hexagonal K3Nb3Si2O13 [P-62c] by r2SCAN → per-atom electron population of the occupied O(2p) states 5.0, occupied O 2p band center relative to the valence band maximum -2.46 eV